Calculated properties

formula  case  method  remark  result
polar o-Hf0.5Zr0.5O2 with 6.25% of the cations replaced by Sr and 3.12% of the O sites left vacant as compensation  (001) film at -2% biaxial strain, one quasi-random Hf15Zr15Sr2O62 cell  DFT (r2SCAN)  not checked against measurements  mean static k value at fixed strain 22.4; κ along the surface normal of the film (static, fixed strain) 25.5; mean high-frequency relative permittivity 4.77; static relative permittivity ε_r along the long axis a at constant strain 19.8; static dielectric constant along b at fixed strain 21.8; κ along the polar axis c (static, fixed strain) 25.5
tetragonal polymorph of HfO2 (P42/nmc) with 6.25% of its cation sites taken by Lu and 6.25% by Ta  stress-free, one quasi-random Hf28Lu2Ta2O64 cell  r²SCAN+rVV10  this method missed its lab check; the tetragonal cell is distorted, and is tetragonal only on average; functionals disagree widely  mean static k value at fixed strain 44.5; smallest eigenvalue of the static ε_r tensor at zero strain change 19.4; median principal value of the static relative permittivity tensor, constant strain 51.2; maximum principal static dielectric constant, strain-clamped 62.8
monoclinic (P21/c) HfO2 with Ce on 6.25% of the cation sites  clamped to the polar phase's (001) plane at +1% biaxial strain, in its own lowest orientation, one quasi-random Hf30Ce2O64 cell  DFT (r2SCAN)  not checked against measurements  mean static k value at fixed strain 19.3; ε_⊥ at constant strain (long axis ∥ film normal, twofold axis in the film plane) 16.2; mean high-frequency relative permittivity 4.71; smallest eigenvalue of the static ε_r tensor at zero strain change 15.9; median principal value of the static relative permittivity tensor, constant strain 20.8; maximum principal static dielectric constant, strain-clamped 21.2
perovskite-type NaNbO3  stress-free, space group R3c, pseudocubic axes a ≤ b ≤ c, single domain at 0 K and fixed strain  DFT-PBEsol  the same calculation in r2SCAN+rVV10 missed its lab check; functionals give different space groups; the cell is polar, so this may be a frozen ferroelectric's response  isotropic average of the static dielectric tensor 52.3; static k-value in the a direction 52.5; static permittivity in the b direction 52.2; static relative permittivity along the c axis 52.2
P42/nmc-phase HfO2 (tetragonal)  clamped to the polar phase's (111) plane at +1% biaxial strain, in its own lowest orientation  DFT-PBEsol  the same calculation in r2SCAN+rVV10 missed its lab check; functionals disagree widely  mean static k value at fixed strain 120.6; clamped out-of-plane static dielectric constant, with the fourfold axis tilted about 55° from the normal 55.5; smallest eigenvalue of the static ε_r tensor at zero strain change 17.6; median principal value of the static relative permittivity tensor, constant strain 80.0; maximum principal static dielectric constant, strain-clamped 264.3
monoclinic (P21/c) HfO2 with Sc on 6.25% of the cation sites and compensating vacancies on 1.56% of the O sites  clamped to the polar phase's (111) plane at 0% biaxial strain, in its own lowest orientation, one quasi-random Hf30Sc2O63 cell  DFT (LDA)  not checked against measurements; the monoclinic phase is strongly distorted  mean static k value at fixed strain 22.9; static relative permittivity perpendicular to the film, strain fixed, long axis ~55° and twofold axis ~55° from the normal, normal in its acute angle 20.6; mean high-frequency relative permittivity 4.94; smallest eigenvalue of the static ε_r tensor at zero strain change 15.7; median principal value of the static relative permittivity tensor, constant strain 21.3; maximum principal static dielectric constant, strain-clamped 31.7
perovskite LaScO3  (110) film at 0% biaxial strain, space group P-1, pseudocubic axes a ≤ b, single domain at 0 K and fixed strain  r²SCAN+rVV10 with PBEsol's Born charges and ε∞  not checked against measurements  isotropic average of the static dielectric tensor 29.9; static dielectric constant ε_s normal to the film plane 29.9; static k-value in the a direction 30.1; static permittivity in the b direction 29.9; static relative permittivity along the c axis 29.8
Hf0.5Zr0.5O2:Ba (6.25 cat%) in the monoclinic P21/c phase with compensating V_O on 3.12% of sites  clamped to the polar phase's (001) plane at -2% biaxial strain, in its own lowest orientation, one quasi-random Hf15Zr15Ba2O62 cell  r²SCAN+rVV10  not checked against measurements  mean static k value at fixed strain 18.1; ε_⊥ at constant strain (long axis ∥ film normal, twofold axis in the film plane) 16.4; mean high-frequency relative permittivity 4.75; smallest eigenvalue of the static ε_r tensor at zero strain change 15.6; median principal value of the static relative permittivity tensor, constant strain 19.2; maximum principal static dielectric constant, strain-clamped 19.6